{"formula": "tetragonal BaMg2InGa", "sg": "#107", "xc": "MS-PBEl", "DOS within ~0.4 eV of EF [states/eV per atom]": 0.510}